Calculated properties

Formula; Space group; Theory; Enthalpy of formation [eV per atom]
CuGaCl4; I-4; r2SCAN meta-GGA; -1.10
Sr12BiTa7O32; P1; HSE06 hybrid DFT; -2.91